Q: What does r²SCAN give for a (1 1 0) slab of Re25Cd4 (space group I-43m, cubic)?
A: The surface energy is 2.9 J/m².

Q: What does r²SCAN give for a (21-30) slab of YZrWOs3 (space group P63mc, hexagonal)?
A: The surface energy is 2.5 J/m².

Q: What does r²SCAN give for a (2 2 1) slab of LiThCu4 (space group Cmmm, orthorhombic)?
A: The surface energy is 1.3 J/m².

Q: What does r²SCAN give for a (1 0 0) slab of Nb6O (space group C2/m, monoclinic)?
A: The surface energy is 2.4 J/m².